crystal	symmetry	system	method	remark	formation energy [eV]
monoclinic Pt₂S₂SeTe	P2/m	neutral platinum-site vacancy (next to 4 S and 2 Se), 24-atom supercell, referenced to the pure elements	HSE06	doubtful: it includes the strain energy of another functional's geometry	4.0